Calculated properties

| Compound | Symmetry | Case | Method | Remark | ε(0) | experiment |
|---|---|---|---|---|---|---|
| KLiCdSe2 | I-4m2, No. 119 | - | PBEsol | - | 13 | - |
| CaTeF6 | C2/m | - | r2SCAN | - | 7 | - |
| TiAuGa | F-43m, No. 216 | - | PBEsol | doubtful | 28 | - |
| aluminium arsenide | - | - | r2SCAN | - | 10 | static permittivity = 10.06 (300 K) |
| CaV2O6 | C2/m | -4.5% biaxial strain in the (001) plane | PBEsol | - | 10 | unstrained CaV2O6 (monoclinic, C2/m): static permittivity = 10.2 (ceramic, microwave frequency, 95.5% dense) |
| rock salt zinc monoxide | Fm-3m, No. 225 | -0.5% uniaxial strain along [111] | PBEsol+D4 | - | 25 | unstrained ZnO (wurtzite, P63mc): static permittivity = 9 |
| SnPb3Cl8 | Cm | - | PBEsol | - | 21 | - |
| K3Ag3As2 | R-3m | - | PBEsol | doubtful | 14 | - |
| magnesium hexafluorostannate | Fm-3m, No. 225 | - | PBEsol | - | 5 | - |
| potassium indium double tungstate | P-3m1, No. 164 | on the lattice of RbInW2O8 | r2SCAN | - | 8 | - |
| Pb2Cd3SSe4 | Imm2, No. 44 | - | PBEsol | doubtful | 35 | - |
| SnC2N4 | Pn-3m, No. 224 | - | PBEsol | - | 5 | - |
| InSnF5 | Immm, No. 71 | -0.75% biaxial strain in the (001) plane | PBEsol | - | 11 | - |
| La2SeSF2 | Imm2, No. 44 | - | r2SCAN | - | 18 | - |
| Ca4N2HI | R-3m, No. 166 | - | PBEsol | - | 16 | - |
| Cs2CdS2 | Ibam, No. 72 | +0.8% biaxial strain in the (010) plane | r2SCAN | - | 9 | - |
| Li2HgBr4 | I-42m, No. 121 | at 0.5 GPa | r2SCAN+D4 | - | 7 | - |
| IrSbP | P21/c, No. 14 | - | r2SCAN | doubtful | 25 | - |
| Mg3Zn4O7 | R3m | +3% biaxial strain in the (0001) plane | r2SCAN | - | 8 | - |
| BaSrSn2N4 | I-4, No. 82 | - | PBEsol | doubtful | 17 | - |
| MgZn4S3Te2 | I-4m2, No. 119 | - | PBEsol | doubtful | 10 | - |
| Sc2AlF9 | P-3m1, No. 164 | -2.4% biaxial strain in the (0001) plane | PBEsol | - | 7 | - |
| InAl6N7 | R3m, No. 160 | - | r2SCAN | - | 9 | - |
| α-divanadium pentoxide | - | +3% biaxial strain in the (100) plane, other dimensions held | PBEsol | - | 18 | unstrained V2O5 (Pmmn): static permittivity = 13.8 |